Calculated properties

Task: estimate the PBEsol, with HSE06's band energies result for ordered Mg$_{0.5}$Zn$_{0.5}$Se (P$\bar{4}$m2) (carriers: electrons).
Answer: acoustic-phonon resistivity share ρ$_{ac}$/ρ for electrons (nearest 5%) 0.00 % and m*$_{DOS}$ (electrons, HSE06 bands) 0.17 m_e

Task: estimate the DFT (r2SCAN) result for Gd3GaO (Pnma).
Answer: atomic volume 22 A^3/atom

Q: What does AMSET without the carriers' screening of phonons (r2SCAN's bands fitted to HSE06's, with spin-orbit coupling) give for stannite Cu2ZnGeS4 (I-42m)?
A: The electron mobility at 600 K (AMSET) is 128 cm²/Vs, the AMSET-calculated power factor (PF) at 600 K, maximised over electron concentration is 9.5 μW/(cm K²), the S (AMSET, n$_{e}$ = 10¹⁹ cm⁻³, T = 600 K) is -226 uV/K, the peak dimensionless figure of merit for electron carriers at 600 K with an assumed phonon thermal conductivity κ$_{ph}$ is 0.36, the electron mobility μ$_{e}$ at 600 K along the second-highest-mobility axis (AMSET) is 126 cm²/Vs and the Fröhlich scattering rate for electrons in the pristine material at 600 K is 47.8 per ps.

Task: estimate the DFT (r2SCAN) result for ordered Sn$_{0.5}$Ge$_{0.5}$O$_{2}$ (P3$_{1}$21).
Answer: density 4.69 g cm⁻³, decomposition energy ΔE$_{d}$ (compound minus competing phases) 226 meV/atom and atomisation energy per atom 4.70 eV/atom